1. Ga3AlAs4 (Pc): PET-OMat-S+D3(BJ) (machine-learned potential) ΔE vs. Pmm2 order 0.009 meV/atom
2. ZnHg2PbTe4 (Aem2, orthorhombic): PBE+D3(BJ) (remark: doubtful: it includes the strain energy of another functional's geometry) ΔE vs. Pmm2 order 17.19 meV/atom
3. GaInPSb (Pm, monoclinic): PBEsol+D3 ΔE vs. Pmm2 order 8.879 meV/atom
4. ZnHg2MgSe4 (C2, monoclinic): LAK (remark: doubtful: it includes the strain energy of another functional's geometry) ΔE vs. Pmm2 order -0.465 meV/atom
5. ordered WS1.5Se0.5 (P2/m, monoclinic): GFN1-xTB (tight binding) ΔE vs. Pmm2 order 3.837 meV/atom
6. ordered Ta0.5Nb0.5N (Imm2, orthorhombic): PET-OMat-S (machine-learned potential) ΔE vs. Pmm2 order -1.405 meV/atom
7. In2AlGaAs3Sb (Amm2), Amm2 order with 50% unlike pairs: PET-MAD-S 1.6 (machine-learned potential) ΔE vs. Pmm2 order 10.35 meV/atom
8. GaAlPBi (Ima2): GGA-PBE ΔE vs. Pmm2 order 11.01 meV/atom
9. Al4PAs2Sb (Aem2): PBE0 (remark: doubtful: it includes the strain energy of another functional's geometry) ΔE vs. Pmm2 order 4.013 meV/atom
10. BST 50/50 (P4/mmm, tetragonal): rigid-ion Morse (force field) (remark: doubtful) ΔE vs. Pmm2 order 2.658 meV/atom
11. GaInAsSb (Pm, monoclinic): PET-OMAD-S (machine-learned potential) ΔE vs. Pmm2 order 5.538 meV/atom
12. Pb4SSeTe2 (C2, monoclinic): AM05 (remark: doubtful: it includes the strain energy of another functional's geometry) ΔE vs. Pmm2 order 6.808 meV/atom
13. Pb2ZrSnO6 (Amm2): MACE-MPA-0 (machine-learned potential) ΔE vs. Pmm2 order -7.217 meV/atom
14. ordered GaAs0.25Sb0.75 (Fmm2, orthorhombic): MACE-MPA-0 (machine-learned potential) ΔE vs. Pmm2 order -2.326 meV/atom
15. Ba2HfTiO6 (P4/mmm): r²SCAN (remark: doubtful: the cells may differ in a second way, such as a distortion that only some of them made, so their differences needn't come from the stated change) ΔE vs. Pmm2 order 5.136 meV/atom
16. lead zirconate titanate 50/50 (Amm2, orthorhombic): GGA-PBE ΔE vs. Pmm2 order 4.233 meV/atom
17. ordered InP0.5Sb0.5 (P-4m2, tetragonal), P-4m2 chemical order, 67% hetero-pairs: GGA-PBE ΔE vs. Pmm2 order 3.522 meV/atom
18. ordered MoS1.5Se0.5 (P2_1/m, monoclinic): r2SCAN+rVV10 (remark: doubtful: it includes the strain energy of another functional's geometry) ΔE vs. Pmm2 order -0.746 meV/atom
19. Al2GaInN4 (Pm, monoclinic): r²SCAN ΔE vs. Pmm2 order 0.834 meV/atom
20. Al2GaInP3As (Amm2, orthorhombic), Amm2 chemical order, 100% hetero-pairs: GFN1-xTB (tight binding) ΔE vs. Pmm2 order 1.190 meV/atom
21. TlGaPAs (I-4m2): GGA-PBEsol ΔE vs. Pmm2 order 1.016 meV/atom
22. SnTiBa2O6 (P4/mmm, tetragonal): rigid-ion Morse (force field) (remark: doubtful) ΔE vs. Pmm2 order -3.958 meV/atom